B3LYP-D4/C-PCM gives the second transition state in the aqueous cleavage of the Ge-Ge bond of GeH2(GeH3)-GeH3 (a cluster model of germanium) by H3PO4 (3 further explicit waters, etchant at 1 mol/L, direct path with no adduct; at this point: H transfer) a Ge-Ge distance (bond to the leaving group) of 7.037 Å and a magnitude of the imaginary frequency of 697 cm-1.
ωB97X-D3(BJ) gives gaseous SiHBr3 a dipole moment of 0.70 D.
DD-PBE0 predicts that H_i in a-InGaZnO$_{4}$ (quench rate 3 K/ps) (remark: a learned potential made the glass; not checked against measurements) has a standard deviation over sites of the lowest single-hop barrier (charge +1, the proton moves to another O) of 0.22 eV.
r2SCAN on HSE06 geometries predicts that the complex formed by a Mg dopant on a Zn site and a missing Zn atom (Mg$_\text{Zn}$–v$_\text{Zn}$) in zincite (ZnO) (charge +1, spin 3/2, about Cs symmetry, nucleus: Mg with 4 O at 1.92 to 1.98 Å, part of the defect, 4.74 Å from the atom with the most spin) (remark: the isotropic part lacks core polarization) has an isotropic ²⁵Mg hyperfine coupling a of 0.49 MHz and an axial ²⁵Mg hyperfine coupling b (A∥ = a + 2b) of -0.04 MHz.
r2SCAN ΔSCF on r2SCAN+rVV10 geometries gives a Cl atom (bonded to Si, and to Mo of the surface) of intact adsorbed SiMe3Cl on p(2×1)-O/Mo(110) (0.5 ML, threefold hollow) (adsorbed at an areal density of 0.89/nm²) (remark: not checked against measurements; at best metastable, as a reacted form is lower) a core-level Cl 2p3/2 binding-energy shift (relative to Cl bonded to Si in gaseous SiMe3Cl, after adding the adsorbate-free surface's work function) of -0.48 eV, an initial-state part of the Cl 2p3/2 shift (relative to Cl bonded to Si in gaseous SiMe3Cl, after adding the adsorbate-free surface's work function) of 1.90 eV and a final-state (screening) part of the Cl 2p3/2 shift (relative to Cl bonded to Si in gaseous SiMe3Cl, after adding the adsorbate-free surface's work function) of -2.38 eV.
transition-state theory on HSE06-D3(BJ)//r2SCAN+rVV10 gives the reaction O-H* + TaCl5 → O-TaCl4* + HCl on a-SiO$_{2}$ with an OH site density of 4.1 sites/nm² (1.45 nm² supercell, gas pressure 10 Pa) (remark: r2SCAN+rVV10 missed its lab check on sticking probabilities; a lower path may exist; one patch of a glass that a learned potential made; the saddle may be that of another motion; the slab has a lower form) a log10 of the net rate per site in s⁻¹, ignoring competing reactions (150 °C) of 4.1, a log10 of the net rate per site in s⁻¹, ignoring competing reactions (250 °C) of 4.1, a log10 of the net rate per site in s⁻¹, ignoring competing reactions (350 °C) of 4.0 and a log10 of the net rate per site in s⁻¹, ignoring competing reactions (450 °C) of 3.8.
ωB97M-V/SMD//B3LYP-D4 predicts that the aqueous reaction CH3C(O)OOH + Ge(OH)(GeH3)(SiH3)2 → CH3COOH + Ge(OH)(SiH3)2(OGeH3) (undissociated molecules at 1 mol/L in pure water, no explicit solvent) (remark: checked against only a few measurements) has a Gibbs energy of reaction at 25 °C of -363.6 kJ/mol and an electronic energy of reaction of -368.8 kJ/mol.
B3LYP-D4/C-PCM gives the third intermediate in the aqueous cleavage of the Si-N bond of Si(OSiH3)2(OH)-NHSiH3 (a cluster model of silicon oxynitride) by water (3 further explicit waters, in pure water, associative path; at this point: adduct) a Si-N distance (bond to the leaving group) of 2.061 Å.
HSE06 predicts that a missing Ga atom (v$_\text{Ga}$) in wurtzite GaN (charge 0, spin 3/2, about C3v symmetry, nucleus: N with 4 Ga at 1.94 to 1.96 Å, 3.03 Å from the atom with the most spin, mean of 9 alike) has a principal ¹⁴N hyperfine value (smallest in size) of 0.22 MHz, a principal ¹⁴N hyperfine value (middle in size) of 0.23 MHz, a principal ¹⁴N hyperfine value (largest in size) of 2.06 MHz and a core-polarization part of the isotropic ¹⁴N hyperfine coupling of -0.58 MHz.
PBEsol + Landauer transport predicts that the L12 Al3Sc(111) / 4 atomic planes of bcc W(110) / L12 Al3Sc(111) junction (bottom electrode first and aligned with the top one, 3:12:3 matched surface cells, up to 2.6% strain, close-packed rows parallel) (remark: the same calculation in r2SCAN missed its lab check on sharp joins of pure metals; an idealized interface) has a specific resistance of 3.84 fΩ m², a mean electron reflection probability of 68.1 % and a Landauer conductance per area of 0.1773 ×10¹⁵ S/m².
r2SCAN+rVV10//rev-vdW-DF2 predicts that the reaction Mo((CH3)3CN)(N(CH3)2)* → Mo((CH3)3CN)* + N(CH3)2* on Si-terminated Mo5Si3(110) (remark: this method puts whole depositions too far uphill; a ligand is bound by another atom than usual) has a reaction energy (each species adsorbed separately) of -0.03 eV.
ωB97M-V//ωB97X-D3(BJ) predicts that the gas-phase dissociative ionization e⁻ + GeMe3(CF3) → GeMe3 + CF3⁺ + 2 e⁻ (remark: not checked against measurements) has a thermochemical threshold energy at 0 K of 12.52 eV.